Calculated properties

ScAsO3 (R3m), on the lattice of YAsO3 by r²SCAN+D3(BJ)-ATM => ε<sub>s</sub> 26.1